Simulation summary

KPdPu2Se4 in Cmcm was studied in r2SCAN+rVV10, where its mean Bader basin volume (K) equals 20.5 Å³, its mean Bader basin volume (Pd) equals 20.7 Å³, its mean Bader basin volume (Pu) equals 20.9 Å³ and its mean Bader basin volume (Se) equals 32.0 Å³.

BaIn2O4 in P21/c was studied in r2SCAN meta-GGA, where its elastic constant (C11) equals 208 GPa, its elastic constant (C12) equals 73.9 GPa, its elastic constant (C13) equals 73.1 GPa, its elastic constant (C22) equals 225 GPa, its elastic constant (C23) equals 99.6 GPa and its elastic constant (C33) equals 209 GPa.

Within r2SCAN meta-GGA, Sr2ZrPt7Ge3 in I-4m2 is found to have a states at the Fermi level of 0.37 per eV per atom.

Ba2ZnBiSb in Cmc21 was studied in r2SCAN+rVV10 shifted to the HSE06 gap, where its computed onset above band gap equals 0.20 eV, its onset of direct absorption at 10 per μm equals 1.74 eV, its direct absorption at 589 nm equals 22 per μm and its efficiency of an ideal solar cell 0.5 μm thick by direct absorption equals 15.7 %.

Within r2SCAN meta-GGA, La2MnN4 in Pnma is found to have a computed whole band gap of the insulating spin of 1.67 eV.

Within r2SCAN+rVV10, FrTl3Br8 in P-3m1 is found to have a mean Bader charge (Fr) of 0.88 e, a mean Bader charge (Tl) of 0.98 e and a mean Bader charge (Br) of -0.48 e.

Within r2SCAN meta-GGA, Zr3Pd4Bi2Sb2 in I-42m is found to have an energy above hull of 10 meV/atom, a cohesive energy of 4.63 eV/atom, a density of 8.72 g/cm³ and a formation energy with spin-orbit coupling of -0.681 eV/atom.

Li2CaMoCl8 in P-1 was studied in r2SCAN+U+rVV10, where its electron density of states mass equals 5.4 m_e, its effective density of conduction states at 300 K equals 3.2e+20 per cm³, its distance to the next conduction band of its spin equals 1.24 eV, its hole mass equals 23 m_e, its hole density of states mass equals 12 m_e and its effective density of valence states at 300 K equals 1.1e+21 per cm³.

Bi6Ti3TeO18 in P1 was studied in r2SCAN meta-GGA, where its mean Bader charge (Bi) equals 2.00 e, its mean Bader charge (Ti) equals 2.31 e, its mean Bader charge (Te) equals 3.46 e and its mean Bader charge (O) equals -1.24 e.

Within r2SCAN meta-GGA, La2CoGa4Sn2 in I4/mmm is found to have an elastic constant (C11) of 121 GPa, an elastic constant (C12) of 50.8 GPa, an elastic constant (C13) of 38.5 GPa, an elastic constant (C33) of 133 GPa, an elastic constant (C44) of 31.1 GPa and an elastic constant (C66) of 38.1 GPa.

Within r2SCAN meta-GGA, Ba2Pd6InSb in R-3m is found to have a plasma frequency of 1.30 eV, a rms Fermi velocity of 2.71 ×10⁵ m/s, a resistivity times mean free path of 107 ×10⁻¹⁶ Ω m², a lowest plasma frequency of 0.98 eV, a highest plasma frequency of 1.44 eV and a resistivity times mean free path along best axis of 95.2 ×10⁻¹⁶ Ω m².

Y3Cu2Ga4 in C2/m was studied in r2SCAN meta-GGA, where its states at the Fermi level equals 0.41 per eV per atom.

Zr6PTe2 in P-62m was studied in r2SCAN meta-GGA, where its width of hyperbolic range equals 0.00 eV and its mean interband ε2 from 800 to 2500 nm equals 33.

The Mössbauer signal from 121Sb nuclei in VNi7Sb2As2 in I4/mmm was studied in r2SCAN meta-GGA, where its isomer shift against InSb (Sb) equals -0.55 mm/s, its quadrupole coupling (Sb) equals -2.05 mm/s, its field gradient Vzz (Sb) equals 4.68 ×10²¹ V/m² and its field gradient's asymmetry (Sb) equals 0.00.

Within r2SCAN meta-GGA, FeCo2Al8 in Immm is found to have a nearest neighbours (Fe–Al) of 2.47 Å and a nearest neighbours (Co–Al) of 2.48 Å.

Within r2SCAN+rVV10, BiInSn2Te4 in I-4m2 is found to have a states at Fermi level with spin-orbit coupling of 0.07 per eV per atom.